According to r2SCAN, the recoil ejection of HfF4 from the surface of reconstructed F-terminated a-HfO$_{2}$ surface (whole-group outward normal kick of HfF$_{4}$ (shared ligands counted), surface bonds 2 Hf-O + 3 F-Hf, Hf depth 1.90 Å below the highest atom, 1.19 nm² cell at 0 K) (remark: not checked against measurements; a learned potential made the glass) has a frozen-atom removal energy (to take neutral HfF4 far away with every atom frozen) of 12.96 eV.
At the r2SCAN+rVV10 with HSE06 band edges level, an Ag substitutional on In in indium(III) antimonide (remark: a further charge may be stable; this method missed its lab check) shows a highest stable charge of 0.00 e.
At the r2SCAN level, a Zn atom (bonded to 3 O; to 4 O without the defect; 2.44 Å from the defect) at an O vacancy (charge +2; the missing O was bonded to 4 Zn; nearest metals Zn at 1.8 Å, Zn at 2.1 Å, Zn at 2.4 Å, Zn at 2.5 Å and Ga at 3.0 Å) in Ga-Zn-O in the amorphous phase (Ga:Zn at. ratio 1:1) (remark: not checked against measurements; a learned potential made the glass; without the cell's charged background, about 0.2 eV higher per unit of positive charge; with the core hole its sign may differ) shows an initial-state Zn 1s binding-energy shift (relative to its element's mean in the defect-free film) of 0.43 eV and an initial-state Zn 1s binding-energy shift (relative to the same atom without the defect) of 0.26 eV.
At the G0W0@ωB97X-D3(BJ)//ωB97X-D3(BJ) level, gaseous GaFI2 (name: fluorodiiodogallium) shows a binding energy of occupied level 1 (counted from the highest, with levels of like energy grouped) of 10.4 eV.
According to HSE06-D3(BJ) on r2SCAN+rVV10 geometries, a parallel bilayer of GaSe-type AlSe on PtSe2 in AbC CaaC stacking (stacking listed bottom to top, anions in uppercase, layers strained to a common in-plane lattice constant) (remark: not checked against measurements; sensitive to the layer spacing, which this method didn't relax) has an energy relative to AbC AbbA stacking of 126.34 meV per unit cell.
At the ωB97X-D3(BJ) level, gas-phase ligand exchange between PtF$_{6}$ and SiH$_{2}$Cl$_{2}$ to form PtClF$_{5}$ and SiH$_{2}$ClF shows a transition-state entropy at 298 K and 1 bar (relative to the separated reactants, triplet path, step 1 of 2) of -143.6 J/(mol K) and a zero-point contribution to the transition-state enthalpy (relative to the separated reactants, triplet path, step 1 of 2) of 1.6 kJ/mol.
At the HSE06 on r2SCAN geometries level, SiGe (F-43m) with Se on 6.25% of the Si sites (1.5×10²¹ cm⁻³) (ordered alloy, periodic array of neutral dopants, at the undoped r2SCAN lattice, site symmetry -43m, no spin-orbit coupling) (remark: not checked against measurements; its carriers are neither clearly free nor bound) shows a theoretical gap between the doped cell's filled and empty bands (at the sampled k-points) of 0.049 eV.
According to LDA on r2SCAN+rVV10 geometries, a shorted capacitor of polar (Pca21) Hf0.5Zr0.5O2 (001) between Ta-ended TaN(111) electrodes (8 cation planes thick, ordered alloy, rock-salt TaN strained to fit the film, abrupt single-domain model, polarization counted from cubic fluorite, with 1/2 O added for each outermost cation at its top interface, polarized toward the top interface) (remark: not checked against measurements; an electrode reconstructed; an electrode reconstructed in the reference capacitor; includes any change in the interface's reconstruction) has an energy change from the stoichiometric interface (relative to O2 at 0 K, uncorrected) of -4.97 eV per O added.
At the HSE06 on r2SCAN geometries level, an O atom (bonded to 2 In and 1 Zn; 3.09 Å from the defect) at an O vacancy holding one H (charge -1; as H on metal; the missing O was bonded to 1 In, 1 Ga and 1 Zn; nearest metals Zn at 1.5 Å, In at 2.1 Å, Ga at 2.5 Å, Zn at 3.3 Å and Zn at 3.4 Å) in amorphous InGaZnO_x (In/Ga/Zn molar ratio 5/1/3) (remark: such values missed their lab check; a learned potential made the glass; it may ionize in a larger cell; metals trap two of the electrons, and in HSE06 such forms are almost never as stable as charge +1) shows a quadrupole coupling C_Q of ¹⁷O of 4.40 MHz.
According to transition-state theory on rev-vdW-DF2//r2SCAN+rVV10, the reaction O-SiH3* + AcOH → O-SiH2(OAc)* + H2 (co-reactant's ligand exchange; following O-H* + SiH3(NiPr2) → O-SiH3* + HNiPr2; the grafted Si is bonded to one O of the surface) on (101)-oriented alpha-cristobalite SiO$_{2}$ with a silanol number of 4.9 OH/nm2 (all single silanols) (simulation cell of area 1.63 nm²) (remark: r2SCAN+rVV10 missed its lab check on barriers) has a log10 of the rate of crossing the barrier in s⁻¹ (from the gas at 1 Torr, per free site, 100 °C) of -3.8, a log10 of the rate of crossing the barrier in s⁻¹ (from the gas at 1 Torr, per free site, 200 °C) of -3.1, a log10 of the rate of crossing the barrier in s⁻¹ (from the gas at 1 Torr, per free site, 300 °C) of -2.6, a log10 of the rate of crossing the barrier in s⁻¹ (from the gas at 1 Torr, per free site, 400 °C) of -2.3, a log10 of the rate constant of crossing the barrier in s⁻¹ (from the adsorbed state, 100 °C) of -2.1 and a log10 of the rate constant of crossing the barrier in s⁻¹ (from the adsorbed state, 200 °C) of 0.7.
According to optB88-vdW//rev-vdW-DF2, the reaction RhCl2* → RhCl* + Cl* on Rh(100) (remark: this method puts whole depositions too far uphill) has a reaction energy (each species adsorbed separately) of -0.16 eV.
At the LAK on r2SCAN geometries level, an O atom (bonded to 3 In and 1 Ga; 3.22 Å from the defect) at an O vacancy holding two H (charge +2; as one H on metal and a hydroxyl; the missing O was bonded to 1 In and 2 Zn; nearest metals Zn at 1.9 Å, Zn at 2.0 Å, In at 2.1 Å, In at 3.3 Å and Ga at 3.4 Å) in amorphous InGaZnO_x (In/Ga/Zn molar ratio 3/1/2) (remark: such values missed their lab check; a learned potential made the glass; the sign means little, as η is near 1) shows a quadrupole coupling C_Q of ¹⁷O of 2.40 MHz.
According to PBEsol, Co at the coincidence boundary between Mo (110) and TiN (001) (areal solute density 1/0.84 nm⁻², commensurate 12:10 surface cells, θ = 26.2°, ε(TiN) = -1.9%, -4.1%) (remark: the same calculation in r2SCAN missed its lab check; an idealized interface, with no sites tried inside the TiN; the fracture surfaces are metastable) has a Rice-Wang change in the work of separation per solute atom (negative if embrittling) (solute on the Mo fracture surface) of -0.10 eV.
According to ωB97M-V//ωB97X-D3(BJ), gaseous YCl3(PMe3) (name: trichloro(trimethylphosphine)yttrium) (remark: not checked against measurements) has a vertical ionization energy of 10.11 eV, an adiabatic ionization energy of 8.65 eV, an adiabatic electron affinity of 0.56 eV and an anion vertical detachment energy of 1.07 eV.
According to DD-RSH-CAM, interstitial Pt in tetragonal BaTiO3 (space group P4mm) (remark: the perfect host is probably unstable at 0 K; a lower state may be missing; this method missed its lab check on levels) has an emission width at 300 K (electron capture at charge +3) of 0.72 eV.
According to transition-state theory with Eckart tunneling on r2SCAN-D4//ωB97X-D3(BJ), the O-transfer channel of the gas-phase Ru(CH$_{2}$CHCHCH$_{2}$)(CO)$_{2}$ + N$_{2}$O reaction leading to RuO(CH$_{2}$CHCHCH$_{2}$)(CO)$_{2}$ + N$_{2}$ (remark: the same calculation in ωB97M-V missed its lab check on rates; a far lower saddle may exist) has a log10 of the rate constant in cm³ molecule⁻¹ s⁻¹ (100 °C, high-pressure limit) of -27.2, a log10 of the rate constant in cm³ molecule⁻¹ s⁻¹ (200 °C, high-pressure limit) of -24.3, a log10 of the rate constant in cm³ molecule⁻¹ s⁻¹ (300 °C, high-pressure limit) of -22.4 and a log10 of the rate constant in cm³ molecule⁻¹ s⁻¹ (400 °C, high-pressure limit) of -21.0.
At the r2SCAN level, a Re substitutional on Zr in ordered Hf$_{0.5}$Zr$_{0.5}$O$_{2}$ (space group P2$_{1}$) (alloy with an ordered atomic arrangement) (remark: the spin is unsure) shows a unpaired electrons (charge +3) of 0.0, a unpaired electrons (charge +2) of 1, a unpaired electrons (charge +1) of 2, a unpaired electrons (charge 0) of 3, a unpaired electrons (charge -1) of 2 and a unpaired electrons (charge -2) of 1.
According to rev-vdW-DF2, H_Si in Ti$_{5}$Si$_{3}$(0001) (top surface layer, Si/Ti-terminated) (H off-centre in the vacancy, vacancy formation energy included) (remark: this method missed its lab check on pure metals; not fully relaxed; metastable, as the impurity lies lower away from the site) has a substitution energy (H taken from gaseous ½ H2, Si returned to solid Si) of 1.36 eV and a segregation energy (from the like site 5.1 Å deep, negative if this site is favored) of -1.60 eV.
According to DD-r2SCAN, a Re substitutional on Mg in magnesia (total spin moment of 2 μB in the +3 charge state and 3 μB in the +2 charge state) (remark: such values missed their lab check) has a relaxation energy (charge +3, from the geometry of charge +2) of 1.26 eV, a Huang Rhys factor (charge +3, from the geometry of charge +2) of 15, an effective phonon energy (charge +3, along the +3/+2 configuration coordinate) of 81 meV, a relaxation energy (charge +2, from the geometry of charge +3) of 1.29 eV, a Huang Rhys factor (charge +2, from the geometry of charge +3) of 16 and an effective phonon energy (charge +2, along the +3/+2 configuration coordinate) of 78 meV.
At the transition-state theory on RPBE with PBEsol's prefactor level, a single Pd adatom at a close-packed step on vicinal Nb(110) (remark: the same calculation in r2SCAN+rVV10 missed its lab check on barriers; the slab's magnetism may be an artefact) shows a rate per path of descending the step by a hop (25 °C) of 0.0023 s⁻¹, a rate per path of descending the step by a hop (100 °C) of 2.3 s⁻¹, a rate per path of descending the step by a hop (250 °C) of 5700 s⁻¹ and a rate per path of descending the step by a hop (400 °C) of 430000 s⁻¹.
According to HSE06 ΔSCF, an O atom (bonded to 1 In at 2.07 Å, 1 Hf at 2.07 Å and 2 Zn at 2.18 to 2.25 Å; bonded to the added Hf; 2.5 Å into the amorphous InGaZnO4 from the interface) at Hf on Ga's site with added H (charge +2; 2.3 Å into the amorphous InGaZnO4 from the interface) in a stack of a-HfO$_{2}$/a-InGaZnO$_{4}$ stack (remark: atoms' shifts narrowly missed their lab check; one small model of the interface; includes a wider rearrangement of the stack) has a core-level O 1s binding-energy shift (relative to the mean line inside the amorphous InGaZnO4 without the defect) of 0.09 eV.
According to ωB97M-V/SMD//B3LYP-D4, Si-Ge bond breaking by H2O, with assistance from NH$_{3}$, in the water-solvated Si(GeH$_{3}$)$_{3}$-GeH$_{3}$ cluster model of SiGe (microsolvated by 3 extra waters, 1 mol/L etchant, associative route) (remark: this method missed its lab check; ωB97M-V's barriers for Ge and SiGe are far above those from measured etch rates) has a gas-phase electronic part of the Gibbs energy barrier at 25 °C of 67.9 kJ/mol, a continuum solvation part of the Gibbs energy barrier at 25 °C of -37.9 kJ/mol, a zero-point part of the Gibbs energy barrier at 25 °C of 4.8 kJ/mol, a thermal enthalpy part of the Gibbs energy barrier at 25 °C of -0.1 kJ/mol and an entropic (-TΔS) part of the Gibbs energy barrier at 25 °C of 56.1 kJ/mol.
According to RPBE on rescaled r2SCAN geometries, a freestanding 0.78-nm-diameter nanowire oriented along the [110] direction of AlSc (space group Pm$\bar{3}$m) (longitudinal transport at 300 K, one 12-atom Al$_{6}$Sc$_{6}$ unit per period) (remark: not checked against measurements) has a ballistic conductance (Fermi level shifted by -0.2 eV) of 1.40 G₀, a ballistic conductance (Fermi level shifted by -0.1 eV) of 1.62 G₀, a ballistic conductance (Fermi level shifted by +0.1 eV) of 1.63 G₀ and a ballistic conductance (Fermi level shifted by +0.2 eV) of 1.78 G₀.
At the RPBE-D3(0) on r2SCAN+rVV10 geometries level, one chlorine atom on suspended monolayer 1H-WS$_{2}$ with a single top-side sulfur vacancy (deposited from below, where it comes to rest) shows a net spin moment of 1 μB.
At the PBEsol on rescaled r2SCAN geometries level, a substrate-free layer, 0.45 nm thick, parallel to the (100) plane of hafnium mononitride (space group Fm$\bar{3}$m) (2-atomic-layer film with current flowing along [001] at 300 K) (remark: not checked against measurements) shows a ballistic conductance per width (Fermi level shifted by -0.2 eV) of 6.74 G₀/nm, a ballistic conductance per width (Fermi level shifted by -0.1 eV) of 7.19 G₀/nm, a ballistic conductance per width (Fermi level shifted by +0.1 eV) of 7.15 G₀/nm and a ballistic conductance per width (Fermi level shifted by +0.2 eV) of 7.23 G₀/nm.
According to HSE06 ΔSCF on r2SCAN+rVV10 geometries, a V atom (in C6H14O3V; bonded to 3 O, and to N of the surface) of the adsorbed product of the step N-H* + VO(OiPr)3 → N-VO(OiPr)2* + iPrOH on β-Si$_{3}$N$_{4}$(0001) termination carrying 6.0 NH$_{2}$ + 6.0 NH per nm² (at a coverage of 0.67/nm²) (remark: not checked against measurements; the product may have lower forms; less sure, as electrons probably drifted into a level that the hole pulls down; less sure for a transition metal in a compound) has a core-level V 2p3/2 binding-energy shift (relative to V bonded to 4 O in gaseous VO(OiPr)3) of -1.92 eV.
According to HSE06 on r2SCAN geometries, an O atom (bonded to 1 In and 2 Zn; 2.90 Å from the defect) at an O vacancy (charge 0; the missing O was bonded to 2 Ga and 1 Zn; nearest metals Ga at 1.5 Å, Ga at 1.7 Å, Zn at 2.0 Å, Zn at 3.5 Å and Ga at 3.6 Å) in amorphous InGaZnO_x (In/Ga/Zn molar ratio 1/1/2) (remark: such values missed their lab check; a learned potential made the glass) has a quadrupole coupling C_Q of ¹⁷O of 3.77 MHz.
At the HSE06 level, the complex formed by a Hf substitutional on Al and a Zr substitutional on Al in sapphire (aluminium oxide) (lowest-energy configuration for each charge state) (remark: its two charges lie on unlike sites or axes; not checked against measurements) shows a transition level above valence band (0/-1) of 6.79 eV, a pressure coefficient of the transition level's height above the valence band (0/-1) of 21 meV/GPa and a pressure coefficient of the transition level's depth below the conduction band (0/-1) of 30 meV/GPa.
According to r2SCAN+rVV10, an N atom (in C6H19N3OTa; bonded to 2 C and Ta, and to Ga of the surface) of the adsorbed product of the step O-Ta(NMe2)4* + H2O → O-Ta(NMe2)3(OH)* + HNMe2 (earlier: Ta(NMe2)5 binds at O-H and loses NMe2 as HNMe2) on amorphous InGaZnO$_{4}$ surface with OH at an areal density of 6.9 nm⁻² (at a coverage of 0.86/nm²) (remark: one small patch, and a learned potential made the glass; the surface is metastable, as it has a lower form; the product may have lower forms) has a bond length N-C of 1.48 Å, a bond length N-Ta of 2.43 Å, a bond length N-Ga (to the surface) of 1.95 Å and a height above the adsorbate-free surface's top heavy atom of 0.8 Å.
At the RPBE level, Zn at the coincidence boundary between Rh (111) and TiN (001) (areal solute density 1/1.00 nm⁻², commensurate 16:11 surface cells, θ = 4.3°, ε(TiN) = 2.4%, -0.8%) (remark: the same calculation in r2SCAN missed its lab check; an idealized interface, with no sites tried inside the TiN) shows a Rice-Wang change in the work of separation per solute atom (negative if embrittling) (solute on the Rh fracture surface) of -0.38 eV.
According to HSE06+D3(BJ), an O vacancy near the interface of amorphous Al2O3 on monolayer WSe2 (4.9 Å into the amorphous Al2O3 from interface 2, at a site bonded to 3 Al) (remark: one site in one model; not converged with the cell's size; a lower structure may be missing; this method missed its lab check; includes rebonding) has a mass-weighted displacement ΔQ between the charge states (+2/0) of 15.3 amu^½ Å.
At the HISS level, a Si vacancy with added H near the interface of SiO2 on Si(001) (model 2) (2.7 Å into the Si from interface 1) (remark: one site in one model; includes a wider rearrangement of the stack; not checked against measurements) shows a passivation reaction energy (negative if exothermic) exchanging atoms with H2 molecules (Fermi level at mid-gap of Si) of -0.84 eV.